Calculations on Zn substituting for Si at the (112)[1-10] symmetric tilt grain boundary in C11b MoSi2 (substituting for Si 2.8 Å from the boundary plane, one solute atom per 0.82 nm²) with r²SCAN (remark: not checked against measurements) yield a segregation energy from a substitutional site in bulk MoSi2 (negative if bound) of -0.15 eV.